* tetragonal Tl2MgSnSe4 in I-42m, no. 121: r2SCAN+rVV10 ΔHf -0.73 eV atom⁻¹
* monoclinic AgSO4 (silver(II) sulfate) in C2/c, no. 15: r²SCAN ΔHf -1.01 eV atom⁻¹
* monoclinic La(CN2)I in P21/m, no. 11: r2SCAN+rVV10 ΔHf -1.17 eV atom⁻¹
* EuGaSnH in P3m1: r²SCAN ΔHf -0.55 eV atom⁻¹
* CdPd2Te3 in P-3m1: r2SCAN+rVV10 ΔHf -0.38 eV atom⁻¹
* tetragonal Na2HgGeTe4 in I-42m, no. 121: HSEsol ΔHf -0.50 eV atom⁻¹
* tetragonal La4O5Te in I-4, no. 82: r²SCAN ΔHf -3.43 eV atom⁻¹
* tetragonal TiFe3Co4 in P4/mmm, no. 123: r²SCAN ΔHf -0.24 eV atom⁻¹
* monoclinic Y4Pt3Ge4 in C2/m, no. 12: r²SCAN ΔHf -1.10 eV atom⁻¹
* trigonal U2TaC3 in P-3m1, no. 164: r²SCAN ΔHf -0.45 eV atom⁻¹
* triclinic TlSi2BTe6 in P1, no. 1: HSEsol ΔHf -0.07 eV atom⁻¹
* LiCrVO6 in P1: r2SCAN+U ΔHf -2.00 eV atom⁻¹
* PdCl2 in C2/c: HSE06+D3 ΔHf -0.65 eV atom⁻¹; vs experiment: PdCl2 (phase not stated): formation enthalpy = -40.5 kcal/mol (298 K)
* triclinic CaTaO2N (calcium tantalum oxynitride) in P-1, no. 2: HSE ΔHf -2.47 eV atom⁻¹
* rhombohedral bismuth: r2SCAN+rVV10 ΔHf 0.00 eV atom⁻¹
* monoclinic MoO3 (molybdenum trioxide) in P21/m, no. 11, no spin: r2SCAN+rVV10 ΔHf -2.03 eV atom⁻¹; vs experiment: MoO3 (MoO3 type, Pnma): formation enthalpy = -745.6 kJ/mol (298 K)
* AgNi2Cl6 in C2/m: r²SCAN ΔHf -0.86 eV atom⁻¹
* trigonal LiEu2N in P-3m1, no. 164: r²SCAN ΔHf -0.66 eV atom⁻¹
* monoclinic Be3Cd2Si5P10 in C2, no. 5: GGA-PBE ΔHf -0.28 eV atom⁻¹
* rhombohedral Fe3V3O8 in R-3m, no. 166: r²SCAN ΔHf -2.14 eV atom⁻¹
* EuAuSi in P63/mmc: r²SCAN ΔHf -0.76 eV atom⁻¹
* YInO3 in P63/mmc: r²SCAN ΔHf -2.83 eV atom⁻¹
* hexagonal Rb2W3Mo3Te6 in P-6, no. 174: r²SCAN ΔHf -0.51 eV atom⁻¹
* orthorhombic HfZrAs2Br2 in Pmm2, no. 25: r2SCAN+rVV10 ΔHf -1.21 eV atom⁻¹